C4CoCsO4 in #82 / LAK / calculated energy band gap 4.06 eV